Calculated properties

B2GP-PLYP-D3(BJ)//ωB97X-D3(BJ) predicts that the gas-phase dissociative ionization e⁻ + Y(iPr)Cl2 → Y(iPr)Cl⁺ + Cl + 2 e⁻ (remark: not checked against measurements) has a 0 K thermochemical limit for the reaction of 10.99 eV.

ωB97M-V//ωB97X-D3(BJ) gives the gas-phase dissociative ionization e⁻ + VH(NHMe)3 → VH(NHMe)2⁺ + NHMe + 2 e⁻ (remark: not checked against measurements) a 0 K thermochemical limit for the reaction of 10.02 eV.

PBE0-D3(BJ)//ωB97X-D3(BJ) predicts that the gas-phase dissociative electron attachment e⁻ + YH(tBu)2 → Y(tBu)2 + H⁻ (remark: not checked against measurements) has a 0 K thermochemical limit for the reaction of 2.33 eV.

B2GP-PLYP-D3(BJ)//ωB97X-D3(BJ) gives the gas-phase dissociative ionization e⁻ + SiCl3(hmds) → SiCl2(hmds)⁺ (rearranged) + Cl + 2 e⁻ (hmds: bis(trimethylsilyl)amido) (remark: not checked against measurements) a 0 K thermochemical limit for the reaction of 10.17 eV.

r2SCAN-D4//ωB97X-D3(BJ) predicts that the gas-phase dissociative electron attachment e⁻ + Sb(OH)(OiPr)2 → Sb(OiPr)2⁻ + OH (remark: not checked against measurements) has a 0 K thermochemical limit for the reaction of 2.56 eV.

CCSD(T)//ωB97X-D3(BJ) gives electron-attachment-induced ligand dissociation of gaseous AlF3(thf) into AlF3⁻ and THF (thf: tetrahydrofuran) (remark: not checked against measurements) a 0 K thermochemical limit for the reaction of 0.76 eV.

ωB97M-V//ωB97X-D3(BJ) gives the gas-phase dissociative ionization e⁻ + ScCl3(NMe3) → ScCl2(NMe3)⁺ + Cl + 2 e⁻ (remark: not checked against measurements) a 0 K thermochemical limit for the reaction of 11.28 eV.

r2SCAN-D4//ωB97X-D3(BJ) predicts that the gas-phase dissociative electron attachment e⁻ + NbCl4(OiPr) → NbCl4⁻ + OiPr (remark: not checked against measurements) has a 0 K thermochemical limit for the reaction of 1.01 eV.

r2SCAN-D4//ωB97X-D3(BJ) gives dissociative ionization of gaseous LaCl2(NiPr2) into LaCl(NiPr2) + Cl⁺ + 2 e⁻ by electron impact (remark: not checked against measurements) a 0 K thermochemical limit for the reaction of 18.31 eV.

CCSD(T)//ωB97X-D3(BJ) predicts that the gas-phase ion-pair formation e⁻ + YCl2(OSiMe3) → YCl2⁺ + OSiMe3⁻ + e⁻ (remark: not checked against measurements) has a 0 K thermochemical limit for the reaction of 9.55 eV.

CCSD(T)//ωB97X-D3(BJ) gives the gas-phase dissociative ionization e⁻ + SiMe3(CF3) → SiMe2(CF3) + CH3⁺ + 2 e⁻ (remark: not checked against measurements) a 0 K thermochemical limit for the reaction of 13.82 eV.

r2SCAN-D4//ωB97X-D3(BJ) gives the gas-phase dissociative ionization e⁻ + SePhCl → SePh⁺ + Cl + 2 e⁻ (remark: not checked against measurements) a 0 K thermochemical limit for the reaction of 10.58 eV.

ωB97M-V//ωB97X-D3(BJ) gives the gas-phase dissociative ionization e⁻ + PH2(SMe) → PH2 + SMe⁺ (rearranged) + 2 e⁻ (remark: not checked against measurements) a 0 K thermochemical limit for the reaction of 10.61 eV.

CCSD(T)//ωB97X-D3(BJ) gives the gas-phase dissociative electron attachment e⁻ + BMe2(acac) → BMe(acac) + CH3⁻ (acac: acetylacetonato) (remark: not checked against measurements) a 0 K thermochemical limit for the reaction of 2.21 eV.

PBE0-D3(BJ)//ωB97X-D3(BJ) gives the gas-phase dissociative electron attachment e⁻ + TeCl(OtBu) → Te(OtBu)⁻ + Cl (remark: not checked against measurements) a 0 K thermochemical limit for the reaction of 0.99 eV.

r2SCAN-D4//ωB97X-D3(BJ) gives the gas-phase dissociative ionization e⁻ + VH(vinyl)3 → VH(vinyl)2 + C2H3⁺ + 2 e⁻ (remark: not checked against measurements) a 0 K thermochemical limit for the reaction of 11.00 eV.